Formula, Space group, Case, Functional, Remark, Defect formation enthalpy ΔHf [eV]
Mg1 Ni1 Si1, P4/nmm, "neutral Mg_i center, 48-atom cell, chemical potentials of the pure elements", r2SCAN+rVV10, doubtful: a label or description may not fit the structure that was computed, 1.10